| formula | symmetry | system | theory | remark | result |
|---|---|---|---|---|---|
| NbP | I41md | free-standing 1.09 nm thick (112) film, 10 atomic layers, unlike faces with the top one Nb-terminated, with 3.4 N atoms/nm² adsorbed in an ordered layer on the top face | PBEsol + non-self-consistent spin-orbit coupling on rescaled r²SCAN geometries | functionals differ widely on its moments | DOS at E$_F$ per conductor atom 0.407 states/(eV atom) |
| Co | P6$_3$/mmc | suspended (0001)-oriented film, 0.79 nm in thickness,, 4 atomic layers, with 9.6 H atoms/nm² adsorbed in an ordered layer on the top face | r²SCAN on rescaled PBEsol geometries | - | DOS at E$_F$ per conductor atom 0.434 states/(eV atom) |
| AlNi$_3$ | Pm-3m | random substitution of aluminum by nickel, 12.0 per 100 lattice sites, or 48% of the Al sites, begun with parallel moments | LDA on PBEsol geometries | any ferromagnetism of this host is weak, and may not be real | density of states at the Fermi level 1.5 states/(eV atom) |
| Cu | Fm-3m | random substitution of copper by zinc, 25.0 per 100 lattice sites | r²SCAN on PBEsol geometries | - | density of states at the Fermi level 0.28 states/(eV atom) |
| amorphous Ru72Si18O10 | - | melt-quenched | PBEsol | its elements have begun to separate, so it may depend on the cell's size; a learned potential made the glass | density of states at the Fermi level 0.81 states/(eV atom) |
| amorphous Ti30Si45N25 | - | melt-quenched | LDA on PBEsol geometries | a learned potential made the glass | density of states at the Fermi level 0.46 states/(eV atom) |
| Al | Fm-3m | random substitution of aluminum by ruthenium, 5.8 per 100 lattice sites | r²SCAN on PBEsol geometries | - | density of states at the Fermi level 0.36 states/(eV atom) |
| Au | Fm-3m | suspended (111)-oriented film, 0.71 nm in thickness,, 3 atomic layers, with 6.8 Cl atoms/nm² adsorbed in an ordered layer on the top face | RPBE on rescaled r²SCAN geometries | - | DOS at E$_F$ per conductor atom 0.475 states/(eV atom) |
| amorphous Ta45Al30N25 | - | melt-quenched | LDA on PBEsol geometries | a learned potential made the glass | density of states at the Fermi level 0.44 states/(eV atom) |
| Rh | Fm-3m | random substitution of rhodium by tungsten, 5.8 per 100 lattice sites | PBEsol | - | density of states at the Fermi level 1.1 states/(eV atom) |
| NiSi | Pnma | random substitution of nickel by ruthenium, 3.1 per 100 lattice sites, or 6% of the Ni sites | r²SCAN on PBEsol geometries | - | density of states at the Fermi level 0.26 states/(eV atom) |
| Co$_2$Si | Pnma | random distribution of interstitial oxygen, 3.1 per 100 lattice sites, begun with parallel moments | LDA on PBEsol geometries | any ferromagnetism of this host is weak, and may not be real | density of states at the Fermi level 0.88 states/(eV atom) |